DFT results

According to DFT (r2SCAN), Ru diffusing interstitially in hexagonal BN (space group P63/mmc) (charge state +2) has a migration energy barrier Em parallel to the (0 0 1) plane of 2.61 eV.

According to HSE06 on a learned potential's paths, O vacancy diffusion in fergusonite LuNbO4 (space group C2/c) (ion charge: -2, path: the easiest) has a migration barrier of 0.62 eV.

At the RPA+ on HSE06's orbitals level, Ru diffusing interstitially in 3C-SiC (charge state +2) (remark: this method missed its lab check) shows an Em (3D) of 3.47 eV.

According to CCSD(T) embedded in RPA+, Co migration by the interstitial mechanism in SnO2 (rutile, charge +2, unpaired electrons: 3) (remark: this method missed its lab check) has a migration energy barrier in the [0 0 1] direction of 0.26 eV.

According to DFT (r2SCAN), B diffusing interstitially in bixbyite In2O3 (charge state +3) (remark: this method missed its lab check) has an Em (3D) of 1.78 eV.

At the RPA+ on HSE06's orbitals level, Li migration by the interstitial mechanism in CdTe (zinc-blende, charge +1) (remark: this method missed its lab check) shows an Em (3D) of 0.32 eV.

At the DFT (r2SCAN) level, Al diffusing interstitially in diamond-cubic C (charge state +3) shows an Em (3D) of 1.84 eV.

At the HSE06 on a learned potential's paths level, Ag vacancy diffusion in orthorhombic AgHgSI (space group Pmma) (ion charge: 1, path: the easiest) shows a migration barrier of 0.23 eV.

At the hybrid DFT (HSE06) level, Zr migration by the interstitial mechanism in HfO2 (polar orthorhombic, charge +2, unpaired electrons: 2) (remark: The search reached its limit of time before it had tried every likely hop, so a lower path is likelier than usual; r2SCAN's barrier changed by +0.51 eV from the smaller supercell to the larger, so it may not be converged in the cell's size; If the spin changes on the way, to 0 unpaired electrons, the barrier in r2SCAN could be as low as 2.00 eV; If the spin changes on the way, to 0 unpaired electrons, the barrier in HSE06 could be as low as 2.05 eV; r2SCAN's value in the smaller cell, where this and the later corrections are taken, differs from the larger cell's by 0.40 eV; this method missed its lab check) shows an energy barrier for diffusion within the (0 1 0) plane of 2.84 eV.

At the hybrid DFT (HSE06) level, C migration by the interstitial mechanism in GeO2 (α-quartz, charge +4) (remark: r2SCAN's barrier changed by +0.40 eV from the smaller supercell to the larger, so it may not be converged in the cell's size; In r2SCAN a form with the displaced host atom further from the guest, or the host further rearranged, lies up to 0.3 eV below the lowest compact form; r2SCAN's value in the smaller cell, where this and the later corrections are taken, differs from the larger cell's by 0.40 eV; this method missed its lab check) shows an Em (3D) of 1.59 eV.

According to hybrid DFT (HSE06), Au diffusing interstitially in zinc blende BAs (charge state +1) (remark: this method missed its lab check) has an Em (3D) of 0.74 eV.

At the CCSD(T) embedded in RPA+ level, Y migration by the vacancy mechanism in GaN (wurtzite, on Ga's site, paired with a vacancy of Ga, charge -3) (remark: this method missed its lab check) shows an energy barrier for diffusion within the (0 0 1) plane of 2.62 eV.

At the hybrid DFT (HSE06) level, Sn diffusing interstitially in InP (charge state 0) shows an Em (3D) of 0.86 eV.

According to hybrid DFT (HSE06), F diffusing interstitially in corundum Al2O3 (charge state +1) (remark: At the highest saddle the closed shell isn't the lowest electronic state; this method missed its lab check) has an energy barrier for diffusion within the (0 0 1) plane of 2.73 eV.

At the HSE06 on a learned potential's paths level, Bi migration by the vacancy mechanism in tetragonal scheelite BiVO4 (space group I41/a) (charge: 3, path: the easiest) shows a migration barrier of 2.46 eV.

At the DFT (r2SCAN) level, N migration by the vacancy mechanism in Ga2O3 (β-phase, on O's site, paired with a vacancy of O, charge +1) (remark: this method missed its lab check) shows a migration energy barrier in the [0 1 0] direction of 2.34 eV.

At the hybrid DFT (HSE06) level, Al diffusing interstitially in ordered ferroelectric HfZrO4 (charge state +3) (remark: this method missed its lab check) shows a migration energy barrier in the [1 0 0] direction of 2.35 eV.

According to hybrid DFT (HSE06), Zr-vacancy-assisted migration of Zr-site Sr in monoclinic ZrO2 (space group P21/c) (charge state -6) (remark: The guest and the vacancy have formal charges of one sign, so they may repel, and be kept together only by the definition) has an energy barrier for migration along [0 1 0] of 2.99 eV and a highest transition-state energy among solute hops of 2.18 eV.

At the DFT (r2SCAN) level, S diffusing interstitially in zircon-type HfSiO4 (space group I41/amd) (charge state -2) (remark: In r2SCAN a form with the displaced host atom further from the guest, or the host further rearranged, lies up to 0.7 eV below the lowest compact form) shows an energy barrier for migration along [0 0 1] of 0.37 eV and an activation barrier for 3D migration (upper bound) of 0.50 eV.

At the CCSD(T) embedded in RPA+ level, Na diffusing interstitially in orthorhombic Si2N2O (charge state +1) (remark: this method missed its lab check) shows a migration energy barrier in the [0 0 1] direction of 0.56 eV.

At the HSE06 on a learned potential's paths level, Al vacancy diffusion in monoclinic GaAl7N8 (space group Cm) (ion charge: 3, path: the easiest) shows a migration barrier of 2.13 eV.

According to r²SCAN on a learned potential's paths, Rh vacancy diffusion in Rh (path: the easiest) has a migration barrier of 1.92 eV.

At the DFT (r2SCAN) level, N diffusing interstitially in rutile TiO2 (space group P42/mnm) (charge state +3) shows an Em (3D) of 1.05 eV.

According to hybrid DFT (HSE06), Cu migration by the vacancy mechanism in ZnTe (space group F-43m) (zinc-blende, on Zn's site, paired with a vacancy of Zn, charge -3) (remark: The guest and the vacancy have formal charges of one sign, so they may repel, and be kept together only by the definition) has an Em (3D) of 1.23 eV and a highest transition-state energy among solute hops of 1.04 eV.